Simulation summary

At the r2SCAN level, ZrNi4Sn [F-43m] shows a bulk modulus of 180 GPa.